With HSE06, we obtain for a F interstitial in melt-quenched amorphous Sc–O (40 at.% Sc and 60 at.% O) (remark: this method missed its lab check; a learned potential made the glass) a standard deviation over sites of the vertical charge transition level above the VBM, charge 0 to -1 of 0.25 eV.

With HSE06, we obtain for H substituting for O in melt-quenched amorphous La–Hf–O (18.2 at.% La, 18.2 at.% Hf and 63.6 at.% O) (remark: this method missed its lab check; a learned potential made the glass; only 2 of 6 sites gave a value) a standard deviation over sites of the vertical charge transition level above the VBM, charge 0 to +1 of 0.09 eV and a standard deviation over sites of the vertical charge transition level above the VBM, charge -1 to 0 of 0.96 eV.

Calculations on P on Hf's site in amorphous HfSiO4 with HSE06 (remark: this method missed its lab check; a learned potential made the glass; often inside a band) yield a standard deviation over sites of the vertical charge transition level above the VBM, charge 0 to +1 of 0.85 eV.

Calculations on a Co interstitial in melt-quenched amorphous Al–O (40 at.% Al and 60 at.% O) with HSE06 (remark: this method missed its lab check; a learned potential made the glass; only 2 of 6 sites gave a value) yield a standard deviation over sites of the vertical charge transition level above the VBM, charge +2 to +3 of 0.07 eV.

With HSE06, we obtain for interstitial N in amorphous Al3O3N (remark: this method missed its lab check in oxides; a learned potential made the glass) a standard deviation over sites of the vertical charge transition level above the VBM, charge +1 to 0 of 0.55 eV, a standard deviation over sites of the vertical charge transition level above the VBM, charge 0 to +1 of 0.37 eV, a standard deviation over sites of the vertical charge transition level above the VBM, charge 0 to -1 of 0.38 eV, a standard deviation over sites of the vertical charge transition level above the VBM, charge -1 to 0 of 0.35 eV, a standard deviation over sites of the vertical charge transition level above the VBM, charge -2 to -1 of 0.46 eV and a standard deviation over sites of the vertical charge transition level above the VBM, charge -3 to -2 of 0.47 eV.

With HSE06, we obtain for holes trapped by the film itself in melt-quenched amorphous Nb–O (28.6 at.% Nb and 71.4 at.% O) (remark: this method missed its lab check; a learned potential made the glass) a standard deviation over sites of the vertical charge transition level above the VBM, charge +1 to 0 of 0.35 eV.

With HSE06, we obtain for interstitial N in amorphous GeO2 (remark: this method missed its lab check; a learned potential made the glass; often inside a band) a standard deviation over sites of the vertical charge transition level above the VBM, charge 0 to -1 of 0.32 eV.

With HSE06, we obtain for Os substituting for Ti in melt-quenched amorphous Ti–O (33.3 at.% Ti and 66.7 at.% O) (remark: this method missed its lab check; a learned potential made the glass; only 3 of 6 sites gave a value) a standard deviation over sites of the vertical charge transition level above the VBM, charge -1 to -2 of 0.04 eV.

Calculations on a C interstitial in melt-quenched amorphous Al–N (50 at.% Al and 50 at.% N) with HSE06 (remark: this method missed its lab check in oxides; a learned potential made the glass; often inside a band) yield a standard deviation over sites of the vertical charge transition level above the VBM, charge -1 to -2 of 0.36 eV.

With HSE06, we obtain for Ir substituting for Hf in melt-quenched amorphous Hf–O (33.3 at.% Hf and 66.7 at.% O) (remark: this method missed its lab check; a learned potential made the glass) a standard deviation over sites of the vertical charge transition level above the VBM, charge -2 to -3 of 0.60 eV and a standard deviation over sites of the vertical charge transition level above the VBM, charge -3 to -2 of 0.39 eV.

Calculations on Au substituting for Si in melt-quenched amorphous Si–O (33.3 at.% Si and 66.7 at.% O) with HSE06 (remark: this method missed its lab check; a learned potential made the glass; HSE06 spreads holes too much in silica) yield a standard deviation over sites of the vertical charge transition level above the VBM, charge 0 to -1 of 0.95 eV, a standard deviation over sites of the vertical charge transition level above the VBM, charge -1 to 0 of 0.18 eV and a standard deviation over sites of the vertical charge transition level above the VBM, charge -2 to -1 of 0.48 eV.

With HSE06, we obtain for an Ag interstitial in melt-quenched amorphous Zr–Si–O (16.7 at.% Zr, 16.7 at.% Si and 66.7 at.% O) (remark: this method missed its lab check; a learned potential made the glass; often inside a band) a standard deviation over sites of the vertical charge transition level above the VBM, charge +1 to +2 of 0.05 eV.

Calculations on Sn substituting for Y in melt-quenched amorphous Y–O (40 at.% Y and 60 at.% O) with HSE06 (remark: this method missed its lab check; a learned potential made the glass) yield a standard deviation over sites of the vertical charge transition level above the VBM, charge +1 to 0 of 0.16 eV, a standard deviation over sites of the vertical charge transition level above the VBM, charge 0 to +1 of 0.26 eV, a standard deviation over sites of the vertical charge transition level above the VBM, charge 0 to -1 of 0.31 eV and a standard deviation over sites of the vertical charge transition level above the VBM, charge -1 to 0 of 0.29 eV.

With HSE06, we obtain for P substituting for Ta in melt-quenched amorphous Ta–O (28.6 at.% Ta and 71.4 at.% O) (remark: this method missed its lab check; a learned potential made the glass) a standard deviation over sites of the vertical charge transition level above the VBM, charge -2 to -1 of 0.25 eV.

With HSE06, we obtain for Lu substituting for La in melt-quenched amorphous La–O (40 at.% La and 60 at.% O) (remark: this method missed its lab check; a learned potential made the glass) a standard deviation over sites of the vertical charge transition level above the VBM, charge +1 to 0 of 0.63 eV.

With HSE06, we obtain for Te substituting for Ga in melt-quenched amorphous In–Ga–Zn–O (14.3 at.% In, 14.3 at.% Ga, 14.3 at.% Zn and 57.1 at.% O) (remark: this method missed its lab check; a learned potential made the glass; often inside a band) a standard deviation over sites of the vertical charge transition level above the VBM, charge +2 to +3 of 0.28 eV and a standard deviation over sites of the vertical charge transition level above the VBM, charge +1 to +2 of 0.18 eV.

Calculations on Bi substituting for Si in melt-quenched amorphous Si–N–O (36.4 at.% Si, 18.2 at.% N and 45.5 at.% O) with HSE06 (remark: this method missed its lab check in oxides; a learned potential made the glass; HSE06 spreads holes too much in silica; only 2 of 6 sites gave a value) yield a standard deviation over sites of the vertical charge transition level above the VBM, charge 0 to +1 of 0.36 eV and a standard deviation over sites of the vertical charge transition level above the VBM, charge -1 to 0 of 0.52 eV.

Calculations on Cr substituting for Si in melt-quenched amorphous Al–Si–O (25 at.% Al, 12.5 at.% Si and 62.5 at.% O) with HSE06 (remark: this method missed its lab check; a learned potential made the glass; HSE06 spreads holes too much in silica; only 3 of 6 sites gave a value) yield a standard deviation over sites of the vertical charge transition level above the VBM, charge +2 to +1 of 0.42 eV.

Calculations on P on N's site in amorphous Si3N4 with HSE06 (remark: this method missed its lab check in oxides; a learned potential made the glass; only 3 of 6 sites gave a value) yield a standard deviation over sites of the vertical charge transition level above the VBM, charge 0 to +1 of 0.50 eV and a standard deviation over sites of the vertical charge transition level above the VBM, charge -1 to 0 of 0.59 eV.

Calculations on an O interstitial in melt-quenched amorphous Al–Hf–O (25 at.% Al, 12.5 at.% Hf and 62.5 at.% O) with HSE06 (remark: this method missed its lab check; a learned potential made the glass; only 2 of 6 sites gave a value) yield a standard deviation over sites of the vertical charge transition level above the VBM, charge -2 to -1 of 0.47 eV.

Calculations on electrons trapped by the film itself in amorphous SrTiO3 with HSE06 (remark: this method missed its lab check; a learned potential made the glass) yield a standard deviation over sites of the vertical charge transition level above the VBM, charge -1 to 0 of 0.13 eV and a standard deviation over sites of the vertical charge transition level above the VBM, charge -2 to -1 of 0.09 eV.

With HSE06, we obtain for a Cl interstitial in melt-quenched amorphous Al–Mg–O (28.6 at.% Al, 14.3 at.% Mg and 57.1 at.% O) (remark: this method missed its lab check; a learned potential made the glass) a standard deviation over sites of the vertical charge transition level above the VBM, charge 0 to -1 of 0.33 eV.

Calculations on H substituting for O in melt-quenched amorphous Te–O (33.3 at.% Te and 66.7 at.% O) with HSE06 (remark: this method missed its lab check; a learned potential made the glass) yield a standard deviation over sites of the vertical charge transition level above the VBM, charge 0 to +1 of 0.16 eV, a standard deviation over sites of the vertical charge transition level above the VBM, charge 0 to -1 of 0.21 eV and a standard deviation over sites of the vertical charge transition level above the VBM, charge -1 to 0 of 0.54 eV.

Calculations on a Br interstitial in melt-quenched amorphous Zr–O (33.3 at.% Zr and 66.7 at.% O) with HSE06 (remark: this method missed its lab check; a learned potential made the glass) yield a standard deviation over sites of the vertical charge transition level above the VBM, charge 0 to +1 of 0.59 eV and a standard deviation over sites of the vertical charge transition level above the VBM, charge 0 to -1 of 0.56 eV.

With HSE06, we obtain for Sn on Si's site in amorphous La2Si2O7 (remark: this method missed its lab check; a learned potential made the glass; only 3 of 6 sites gave a value) a standard deviation over sites of the vertical charge transition level above the VBM, charge +1 to 0 of 0.56 eV.

Calculations on Cu substituting for Sn in melt-quenched amorphous Sn–O (33.3 at.% Sn and 66.7 at.% O) with HSE06 (remark: this method missed its lab check; a learned potential made the glass; only 3 of 6 sites gave a value; often inside a band) yield a standard deviation over sites of the vertical charge transition level above the VBM, charge -3 to -2 of 0.10 eV.

Calculations on Ce substituting for Zr in melt-quenched amorphous Zr–Al–O (18.2 at.% Zr, 18.2 at.% Al and 63.6 at.% O) with HSE06 (remark: this method missed its lab check; a learned potential made the glass; only 2 of 6 sites gave a value) yield a standard deviation over sites of the vertical charge transition level above the VBM, charge +1 to 0 of 0.28 eV.

With HSE06, we obtain for interstitial Cu in amorphous LaAlO3 (remark: this method missed its lab check; a learned potential made the glass; only 2 of 6 sites gave a value) a standard deviation over sites of the vertical charge transition level above the VBM, charge +2 to +3 of 0.05 eV.

Calculations on an O interstitial in melt-quenched amorphous In–O (40 at.% In and 60 at.% O) with HSE06 (remark: this method missed its lab check; a learned potential made the glass; often inside a band) yield a standard deviation over sites of the vertical charge transition level above the VBM, charge +1 to 0 of 0.22 eV.

With HSE06, we obtain for Cl on N's site in amorphous Si2N2O (remark: this method missed its lab check in oxides; a learned potential made the glass; only 2 of 6 sites gave a value) a standard deviation over sites of the vertical charge transition level above the VBM, charge +1 to +2 of 0.02 eV and a standard deviation over sites of the vertical charge transition level above the VBM, charge +1 to 0 of 0.15 eV.